{"formula": "Hf5Zn3", "sg": "P4/mmm", "case": "(110) face, thickness t = 11.3 Å", "xc": "MACE-MPA-0 (machine-learned potential)", "surface energy γ [J m-2]": 1.7}